## GeNb₈(110) slab (Fmmm, No. 69), film 8.3 angstroms in thickness
HISS results
density of states within about 0.2 eV of the Fermi level: 0.621 states/eV per atom

## CoGe₂IrLa (I4̄m2, No. 119)
DFT (LDA) results
density of states within about 0.2 eV of the Fermi level: 0.617 states/eV per atom

## Ir₂Ti(100) slab (Cmmm, No. 65), film 3.8 angstroms in thickness
DFT (LDA) results
density of states within about 0.2 eV of the Fermi level: 1.388 states/eV per atom

## AgIn₅Mg₄, (110) thin film, ~9 Å thick
DFT-HSE06 results
remark: doubtful
density of states within about 0.2 eV of the Fermi level: 0.434 states/eV per atom

## HfPtCuIn (F-43m), (110) surface, 4.6 Å film
DFT-r2SCAN results
density of states within about 0.2 eV of the Fermi level: 0.613 states/eV per atom

## Hf3ZrIn3 (P63/m), (0001) surface, 12.5 Å film
DFT-r2SCAN results
density of states within about 0.2 eV of the Fermi level: 0.822 states/eV per atom

## GdFeO3-type BiMnO₃(001) slab, film 8.1 angstroms in thickness
DFT-r2SCAN results
density of states within about 0.2 eV of the Fermi level: 0.072 states/eV per atom
spin polarisation near the Fermi level: 100 %
largest spin moment on one atom: 3.422 μB

## TaNb11 (Immm), (001) surface, 14.8 Å film
DFT-PBEsol results
density of states within about 0.2 eV of the Fermi level: 1.123 states/eV per atom

## BaPtSrZn(112̄0) slab (R3m, No. 160), film 8.9 angstroms in thickness
DFT-r2SCAN results
density of states within about 0.2 eV of the Fermi level: 0.487 states/eV per atom

## TiVAl2 (I4/mmm)
DFT-HSE06 results
density of states within about 0.2 eV of the Fermi level: 0.407 states/eV per atom
mean Fermi velocity: 4.742 10⁵ m/s

## CrIr₂Rh (Ama2, No. 40)
DFT (LDA) results
density of states within about 0.2 eV of the Fermi level: 0.944 states/eV per atom
spin polarisation near the Fermi level: 12.53 %
largest spin moment on one atom: 0.323 μB

## Co₃PdTi₄(112̄0) slab (R3̄m, No. 166), film 10.6 angstroms in thickness
DFT-PBEsol results
density of states within about 0.2 eV of the Fermi level: 1.063 states/eV per atom
spin polarisation near the Fermi level: 3.92 %
largest spin moment on one atom: 0.355 μB

## Co₅Fe₂Ti(100) slab (I4/mmm, No. 139), film 3.9 angstroms in thickness
DFT-PBEsol results
remark: doubtful
density of states within about 0.2 eV of the Fermi level: 0.961 states/eV per atom
spin polarisation near the Fermi level: -52.53 %
largest spin moment on one atom: 2.861 μB

## Ru₄Ti₃Zn(112̄0) slab (R3̄m, No. 166), film 6.4 angstroms in thickness
DFT-HSE06 results
density of states within about 0.2 eV of the Fermi level: 0.444 states/eV per atom

## Ta6Ni7 (R-3m), (10-11) surface, 4.1 Å film
DFT-r2SCAN results
density of states within about 0.2 eV of the Fermi level: 1.127 states/eV per atom

## Co₅CuGa₄(101) slab (P4/mmm, No. 123), film 11.1 angstroms in thickness
DFT-HSE06 results
density of states within about 0.2 eV of the Fermi level: 0.224 states/eV per atom
spin polarisation near the Fermi level: 0.86 %
largest spin moment on one atom: 1.968 μB